Calculated properties

Q: What does r2SCAN+rVV10 give for the reaction AlBr2* + F* + HBr(g) → AlBr3* + HF(g) at a top Al atom (originally bonded to 3 F and 3 O) on fluorinated alpha-Al2O3(0001), 10.2 F/nm² (rebuilt surface, 1.37 nm² simulation cell) (remark: not checked against measurements; a state may be metastable; the starting site has a lower form; the surface has many rebuilt forms, and lower ones may exist)?
A: The reaction energy of the ligand's uptake is 0.48 eV.

Task: estimate the HSE06-D3(BJ)//r2SCAN+rVV10 result for the reaction Hf* + N2H4(g) → Hf(N2H4)* at a top Hf atom (originally bonded to 4 O and 3 Cl) on Cl-terminated m-HfO2(-111) (9.2 Cl nm⁻²) (lateral cell area of 1.31 nm²) (remark: not checked against measurements; includes the strain of a crowded layer; may include a rearrangement of the surface).
Answer: reaction energy of the ligand's uptake -1.72 eV

Q: What does rev-vdW-DF2//r2SCAN+rVV10 give for the reaction Zr(tfac)* + Htfac(g) → Zr(tfac)2* + H* (on O) (tfac = trifluoroacetylacetonate) at a top Zr atom (originally bonded to 6 O) on clean m-ZrO2(-111) (lateral cell area of 1.33 nm²) (remark: not checked against measurements; a state may be metastable; crowded by its periodic images)?
A: The reaction energy of the ligand's uptake is -1.67 eV.

Q: What does rev-vdW-DF2//r2SCAN+rVV10 give for the reaction La* + F* + H2(g) → LaH* + HF(g) at a top La atom (originally bonded to 9 F) on (0001) facet of LaF3 (lateral cell area of 1.33 nm²) (remark: not checked against measurements)?
A: The reaction energy of the ligand's uptake is 2.15 eV.

Task: estimate the r2SCAN+rVV10 result for the reaction HfBr3* + F* + SiBr4(g) → HfBr4* + SiFBr3(g) at a top Hf atom (originally bonded to 6 F) on HfF4(100) (1.52 nm² cell) (remark: not checked against measurements; a state may be metastable).
Answer: reaction energy of the ligand's uptake 0.59 eV

Q: What does ωB97M-V//r2SCAN+rVV10 give for the reaction Hf* + NH3(g) → Hf(NH3)* at a top Hf atom (originally bonded to 6 F) on HfF4(100) (1.52 nm² cell) (remark: not checked against measurements)?
A: The reaction energy of the ligand's uptake is -1.73 eV.

Task: estimate the HSE06-D3(BJ)//r2SCAN+rVV10 result for the reaction Ga(NH3)* + NH3(g) → Ga(NH3)2* at a top Ga atom (originally bonded to 5 F) on GaF3(01-12) at its fivefold site (2.01 nm² cell) (remark: not checked against measurements; a state may be metastable).
Answer: reaction energy of the ligand's uptake -0.23 eV

Task: estimate the ωB97M-V//r2SCAN+rVV10 result for the reaction InH2* + F* + H2(g) → InH3* + HF(g) at a top In atom (originally bonded to 3 O and 3 F) on fluorinated In2O3(111) surface of the bixbyite phase at a F coverage of 3.4 nm⁻² (lateral cell area of 1.78 nm²) (remark: not checked against measurements; a state may be metastable).
Answer: reaction energy of the ligand's uptake 1.58 eV

Task: estimate the rev-vdW-DF2//r2SCAN+rVV10 result for the reaction Al(acac)* + F* + Hacac(g) → Al(acac)2* + HF(g) at a top Al atom (originally bonded to 5 F) on α-AlF3, (11-20) surface (lateral cell area of 1.39 nm²) (remark: not checked against measurements; a state may be metastable).
Answer: reaction energy of the ligand's uptake -0.20 eV

Q: What does rev-vdW-DF2//r2SCAN+rVV10 give for the reaction Ga(acac)* + Hacac(g) → Ga(acac)2* + H* (on O) at a top Ga atom (originally bonded to 3 O) on bare β-Ga2O3(010) (1.37 nm² cell) (remark: not checked against measurements; a state may be metastable; crowded by its periodic images; the surface is metastable, as it has a lower form)?
A: The reaction energy of the ligand's uptake is -2.48 eV.

Task: estimate the r2SCAN+rVV10 result for the reaction Zn* + TMEDA(g) → Zn(TMEDA)* (TMEDA = tetramethylethylenediamine) at a top Zn atom (originally bonded to 4 F and 1 O) on surface-fluorinated wurtzite ZnO(10-10), θ(F) = 11.9 nm⁻² (lateral cell area of 1.34 nm²) (remark: not checked against measurements; a state may be metastable; the surface is metastable, as it has a lower form).
Answer: reaction energy of the ligand's uptake -2.21 eV

Task: estimate the RPBE//r2SCAN+rVV10 result for the reaction YH* + F* + SiH4(g) → YH2* + SiH3F(g) at a top Y atom (originally bonded to 8 F) on (010) facet of YF3 (lateral cell area of 1.66 nm²) (remark: not checked against measurements).
Answer: reaction energy of the ligand's uptake 0.84 eV